Calculated properties

Compound, System, Theory, Remark, Magnetic moment of Ir at the saddle point of the jump with the lowest migration barrier [μ_B], Distance from Ir to its nearest atom at the easiest hop's saddle [angstrom]
added Ir atom in a-Ti37Al27C36, "relaxation started from the biggest holes in the network, averaged over sites", r²SCAN, a learned potential made the glass, 0.0, 2.35